Calculated properties

Calculations on cubic Ge₅C₃ [P-43m, #215] (ε_[001] = +1%, uniaxial) with GFN1-xTB (tight binding) yield an average volume per atom of 15.4 A^3/atom.